Simulation summary

Hg2Sb4O5Br4 (#14) | HSE06 | calculated band gap: 3.34 eV
SnCl3 (P312) | r2SCAN | calculated band gap: 2.39 eV
Cs2LiH3 (#123) | r2SCAN | calculated band gap: 2.03 eV
antimony selenide bromide (#156) | G0W0 with spin-orbit coupling | calculated band gap: 1.34 eV [measured: SbSeBr (Pnma): band gap 1.92 eV (single crystal, photoconductivity spectrum)]